## Ti3TaN4 (R-3m)
r2SCAN results
magnetic moment: 0.00 μ_B/atom

## LiAsSe<sub>2</sub> (Pm)
r2SCAN+rVV10 results
magnetic moment: 0.00 μ_B/atom

## LaNiO2(AsO4) (P21/m)
r2SCAN results
magnetic moment: 0.00 μ_B/atom

## ZnAl<sub>2</sub>SnP<sub>4</sub> (I-4)
r2SCAN results
magnetic moment: 0.00 μ_B/atom

## Rb2Li2HgCdS4 (P-4m2)
r2SCAN+rVV10 results
magnetic moment: 0.00 μ_B/atom

## YScMg<sub>2</sub> (R-3m)
r2SCAN results
remark: the magnetic order is undecided
magnetic moment: 0.00 μ_B/atom

## Mn10FeGe9N20 (I-4)
r2SCAN results
magnetic moment: 0.10 μ_B/atom

## MnGa<sub>2</sub>Ge (P4<sub>2</sub>/mnm)
r2SCAN results
magnetic moment: 0.00 μ_B/atom

## CaV<sub>2</sub>W<sub>4</sub>S<sub>12</sub> (P-31m)
r2SCAN+rVV10 results
magnetic moment: 0.00 μ_B/atom

## HfSi (F-43m)
HSE06+D3 results
magnetic moment: 0.00 μ_B/atom

## Li2Si (Pnma)
r2SCAN results
magnetic moment: 0.00 μ_B/atom

## SrVO<sub>3</sub> (C222<sub>1</sub>)
r2SCAN results
magnetic moment: 0.20 μ_B/atom

## VMnFe<sub>2</sub> (F-43m)
r2SCAN results
magnetic moment: 1.34 μ_B/atom

## TiGe2 (P6222)
r2SCAN results
magnetic moment: 0.00 μ_B/atom

## PbBiTe2I (P21/m)
HSE06+D3 results
magnetic moment: 0.00 μ_B/atom

## Cs<sub>6</sub>Ta<sub>5</sub>ReOCl<sub>4</sub>F<sub>30</sub> (P1)
r2SCAN+rVV10 results
magnetic moment: 0.00 μ_B/atom